- gaseous YCl3(OH2)⁻, doublet, anion of: aquatrichloroyttrium: ωB97X-D3(BJ) Hirshfeld spin population on the aqua ligand 0.03